First-principles data

compound & case & theory & remark & principal ¹⁷⁷Hf hyperfine value (smallest in size) [MHz] & principal ¹⁷⁷Hf hyperfine value (middle in size) [MHz] & principal ¹⁷⁷Hf hyperfine value (largest in size) [MHz] \\
\hline
baddeleyite-type HfO2 & nearest-neighbor O_{i}–Ti_{Hf} pair, charge -1, spin 1/2, about C1 symmetry, nucleus: Hf with 7 O at 2.05 to 2.25 Å, 3.16 Å from the atom with the most spin & DFT-HSE06 & this charge is never the stable one; the isotropic part lacks core polarization & -10.2 & -10.4 & -11.5 \\